Calculated properties

[HISS] O dangling bond (backed by one Si) with F in place of the O near the interface of SiO2 on Si0.75Ge0.25(001) strained to Si, at a depth of 5.4 Å in amorphous SiO2 from interface 1 (remark: one site in one model; not checked against measurements): passivation reaction energy (negative if exothermic) exchanging atoms with F2 molecules and O2 molecules (Fermi level at mid-gap of Si0.75Ge0.25) = -3.15 eV